First-principles data

Formula & Symmetry & Case & Theory & Remark & Result \\
\hline
bare bixbyite-type Y$_2$O$_3$(111) & - & reaction YCl3(PEt3)* + 3 H* (on O) → Y vacancy holding 3 H + YCl3(PEt3)(g) at a top Y atom (originally bonded to 5 O), surface unit cell of 1.94 nm² & RPBE//r2SCAN+rVV10 & not checked against measurements; a state may be metastable & energy required for desorption of the etch product 3.59 eV \\
Al$_4$Sb$_3$As & P-43m, no. 215 & O$_\text{i}$, ordered alloy & r2SCAN+rVV10 & - & d$_{min}$(O–Al), q = +1 1.80 Å; d$_{min}$(O–Al), q = 0 1.78 Å; d$_{min}$(O–Al), q = -1 1.83 Å; d$_{min}$(O–Al), q = -2 1.86 Å \\
NbSi$_2$ & P6$_2$22, no. 180 & Cr solute, chemical potentials bounded by the elemental phases or spontaneous vacancy formation, competing compounds not considered & RPBE on r2SCAN geometries & the same calculation in r2SCAN missed its lab check; this route is in doubt & activation energy for Nb-vacancy-mediated diffusion at equilibrium under Nb-rich conditions, referenced to the most stable site 8.25 eV; activation energy for Nb-vacancy-mediated diffusion at equilibrium under Si-rich conditions, referenced to the most stable site 6.46 eV \\
the first transition state in the aqueous cleavage of the Si-C bond of Si(OSiH3)(OH)2-CH3 (a cluster model of a low-k organosilicate) by F⁻ with NH4⁺ & - & 3 further explicit waters, etchant at 1 mol/L, its parts already together, associative path; at this point: Si-F forms & B3LYP-D4/C-PCM & - & interatomic distance r(Si-C) for the bond to the departing group 1.857 Å; absolute value of the imaginary frequency 143 cm⁻¹; forming Si–F bond distance 2.263 Å; angle between the incoming and leaving groups at the reaction center 84 degrees \\
Ge(100)(2×1) with 0.5 ML OH and 0.5 ML H paired on each dimer, with OH confined to one side of the row & - & Cl atom (bonded to Mo; one of 2 alike) of intact adsorbed MoO2Cl2, at a coverage of 0.78/nm² & r2SCAN ΔSCF on r2SCAN+rVV10 geometries & not checked against measurements & initial-state component of the Cl 2p3/2 binding energy shift with respect to Cl bound to Mo in gaseous MoO$_2$Cl$_2$ -1.26 eV \\
NbN(100) from a bare start, with 2.6 N per nm² substituted, each by 3 Cl & - & reaction N(surface) + 3 HCl(g) → 3 Cl(surface) + NH3(g), surface unit cell of 0.78 nm² & RPBE//r2SCAN+rVV10 & not checked against measurements & average reaction energy from zero to this coverage -2.22 eV; average reaction energy from 1.3 per nm² to this coverage -1.61 eV \\
near-surface outward diffusion of atomic H in the Al-terminated NiAl(100) slab & - & adsorbed hydrogen at 10.6 atoms per nm² (7 per cell), only the most loosely bound atom below the surface, moving from its most favorable site between 2.15 and 4.3 Å deep to the most favorable one at most 2.15 Å deep & BEEF-vdW on rescaled rev-vdW-DF2 geometries & not checked against measurements & overall electronic energy barrier (w/o ZPVE) 0.49 eV \\
monoclinic HfO$_2$ & P2$_1$/c, no. 14 & N$_\text{O}$–Ti$_\text{Hf}$, charge +2, spin 1/2, on the O site with 3 Hf at a mean 2.08 Å, about C1 symmetry, nucleus: Hf with 7 O at 2.06 to 2.26 Å, 3.1 Å from the atom with the most spin & PBEsol on HSE06 geometries & hardly checked against measurements for such a metal; the isotropic part lacks core polarization & isotropic component of the ¹⁷⁷Hf hyperfine tensor 21.4 MHz; ¹⁷⁷Hf anisotropic hyperfine parameter b (A∥ = a + 2b) 2.06 MHz \\
uncovered (110) face of molybdenum & - & band of the C-O stretch of O bonded to C and Mo (one mode per cell) at the reacting site after the step W(CO)6 → W(CO)5* + CO*, 1.1 nm² supercell & r2SCAN+rVV10 & such values missed their lab check in r2SCAN+rVV10; the product may have lower forms & harmonic vibrational wavenumber ν̃ 1277 cm⁻¹ \\
α-quartz SiO$_2$(0001) with 9.7 geminal silanols per nm² after addition of 4.2 HCl per nm² & - & recoil ejection of H2O from the surface, COM kick to H$_2$O along the outward normal, 1 O-Si bond to slab, group's O at depth 3.30 Å from topmost atom, A$_{cell}$ = 1.44 nm², T = 0 K & HSE06 on r2SCAN geometries & not checked against measurements & frozen-fragment dissociation energy for loss of neutral H$_2$O 4.42 eV \\
a-GaZnO (Ga:Zn = 1:1) & - & O atom (bonded to 2 Ga and 1 Zn; 3.41 Å from the defect) at an O vacancy (charge +2; the missing O was bonded to 4 Zn; nearest metals Zn at 1.8 Å, Zn at 2.1 Å, Zn at 2.4 Å, Zn at 2.5 Å and Ga at 3.0 Å) & r²SCAN & not checked against measurements; a learned potential made the glass; without the cell's charged background, about 0.2 eV higher per unit of positive charge; with the core hole its sign may differ & initial-state oxygen 1s core-electron binding energy minus its mean value in the film without defects 0.48 eV; O 1s binding energy shift without final-state effects, relative to the same atom in the absence of the defect -0.21 eV \\
gaseous SnFBr2 & - & name: dibromofluorotin & G0W0@ωB97X-D3(BJ)//ωB97X-D3(BJ) & not checked against measurements & binding energy of occupied level 7, counted from the highest, with levels of like energy grouped 12.9 eV; binding energy of occupied level 8, counted from the highest, with levels of like energy grouped 14.1 eV; binding energy of occupied level 9, counted from the highest, with levels of like energy grouped 14.5 eV; binding energy of occupied level 10, counted from the highest, with levels of like energy grouped 14.6 eV; binding energy of occupied level 11, counted from the highest, with levels of like energy grouped 14.7 eV; binding energy of occupied level 12, counted from the highest, with levels of like energy grouped 16.8 eV \\
the gas-phase reaction Cu(OMe) → Cu + OMe & - & - & a collision-limit estimate on CCSD(T)//PBE0-D3(BJ) & not checked against measurements; a large T1 diagnostic; the program warned about an electronic state & log10(k∞,max/s⁻¹) at 200 °C -12.6; log10(k∞,max/s⁻¹) at 300 °C -7.7; log10(k∞,max/s⁻¹) at 400 °C -4.2 \\
Cu_6 on clean GaAs(110) & - & lowest-lying isomer found, unreacted with the support & rev-vdW-DF2 & the same calculation in r2SCAN+rVV10 missed its lab check; an atom lies within the surface; includes a change of depth between the clusters; a larger cell may hold a lower, longer shape; rests on an intact structure that is metastable against reacting with the surface & fragmentation energy, N → 4 + 2 atoms, both fragments adsorbed 0.31 eV; fragmentation energy, N → 3 + 3 atoms, both fragments adsorbed 1.00 eV \\
IrSi & Pnma, no. 62 & MnP-type phase, cell edges b < a < c, stretched along [100] with zero transverse and shear stresses & r²SCAN & - & dilatation at 6.2% applied strain in tension 1.5 %; dilatation at 7.5% applied strain in tension 0.3 % \\
one Al adatom on the Pt(111) surface biaxially compressed by 3% & - & - & transition-state theory on RPBE & not checked against measurements; probably depends on the cell's size; the prefactor is assumed, and may be tenfold off & k$_{hop}$ per path along the easiest direction (T = 25 °C) 3.3e+09 s⁻¹; k$_{hop}$ per path along the easiest direction (T = 100 °C) 1.9e+10 s⁻¹; k$_{hop}$ per path along the easiest direction (T = 250 °C) 1.5e+11 s⁻¹; k$_{hop}$ per path along the easiest direction (T = 400 °C) 4.9e+11 s⁻¹ \\
Ti-doped antipolar orthorhombic Pbca HfO$_2$ with 12.5% of the cation sites occupied by Ti & - & epitaxially strained to the (111) plane of the polar phase at -2% biaxial strain, in its own lowest-energy orientation, single Hf$_{28}$Ti$_4$O$_{64}$ SQS & r²SCAN & not checked against measurements & energy referenced to the polar Pca21 film -19.1 meV per formula unit \\
a bilayer of WSSe (Se-W-S from the bottom) on WSSe (S-W-Se from the bottom) midway between AbA BcB and AbA CaC stacking & - & under a vertical pressure of 4 GPa, sites lettered from the bottom, anions in capitals & optB86b-vdW & not checked against measurements; sensitive to the choice of valence shells & ΔE (ΔH under pressure) vs. AbA BcB stacking 37.21 meV per unit cell; vdW gap d$_{vdW}$ (atomic plane to atomic plane) 3.000 Å \\
gas-phase ion-pair formation e⁻ + PMe2(NHtBu) → PMe2⁻ + NHtBu⁺ (rearranged) + e⁻ & - & - & CCSD(T)//ωB97X-D3(BJ) & not checked against measurements & thermochemical threshold E$_{th}$(0 K) 7.67 eV \\
amorphous InGaZnO4 with 6.9 OH per nm² & - & band of the bend of OH bonded to Ga and In (the higher in wavenumber of 2 such; one mode per cell) at the reacting site before the step O-H* + O-SiMe2(NMe2)* → (O)2SiMe2* + HNMe2 (earlier: SiMe2(NMe2)2 binds at O-H and loses NMe2 as HNMe2), 1.2 nm² cell & r2SCAN+rVV10 & not checked against measurements; one small patch, and a learned potential made the glass & I$_{IR}$ per cell (E ⊥ surface) 0.9 km/mol \\
a-TeO$_2$ & - & reaction Te-O + NH3 → Te-NH2 + H-O of one molecule with one Te-O bond, at one typical 1.99 Å bond of the attacked TeO4 unit, leaving O shared by 2 Te with a bond angle of 126°, molecule adjacent prior to reaction & r2SCAN+rVV10 & a learned potential made the glass & internuclear distance r between the attacked tellurium and the leaving oxygen 1.98 Å; Te–N distance (attacked atom to the molecule's N) 2.33 Å; d(N_molecule–H_transferred) 1.02 Å; interatomic distance between the departing O and the migrating H 3.05 Å \\
Al(CH$_3$)$_2$Cl* dissociation to Al(CH$_3$)Cl* and CH$_3$* on the Al-terminated Al$_3$Ti(110) surface at a precoverage of 15.0 F nm⁻² & - & 1.4 nm² surface supercell & harmonic transition-state theory on RPBE//rev-vdW-DF2 & the surface itself rearranges; the layer rearranges into a higher form than its reference, and a lower one may exist; the layer has a lower arrangement that the search missed; the barrier may be too high, as the path starts above the reactants' lowest state; may include a further rebuilding of the surface; may be too fast, as any rise to the separated fragments isn't counted & log10 of the rate constant of the forward reaction in s⁻¹ at 200 °C -4.2; log10 of the rate constant of the forward reaction in s⁻¹ at 300 °C -1.3; log10 of the rate constant of the forward reaction in s⁻¹ at 400 °C 0.7 \\
decomposition of SiH$_2$Cl$_2$* to SiH$_2$Cl* + Cl* over silicon-terminated tetragonal WSi$_2$(112) with preadsorbed oxygen (12.9 atoms/nm²) & - & 1.24 nm² surface supercell & harmonic transition-state theory on RPBE//rev-vdW-DF2 & the surface itself rearranges; the barrier may be too high, as the path starts above the reactants' lowest state; the layer rearranges into a higher form than its reference, and a lower one may exist; may include a further rebuilding of the surface; the reactant is unbound in this method, so this means little & log10 of the rate constant of the forward reaction in s⁻¹ at 200 °C -17.7; log10 of the rate constant of the forward reaction in s⁻¹ at 300 °C -12.5; log10 of the rate constant of the forward reaction in s⁻¹ at 400 °C -8.9 \\
palladium at the Σ5 (001) twist grain boundary in face-centered cubic copper & - & solute on the most highly compressed Cu site, 0.64 nm² of boundary per solute atom & r²SCAN & this method missed its lab check & ΔE$_{seg}$ (bulk Cu substitutional reference, negative = exothermic segregation) 0.05 eV \\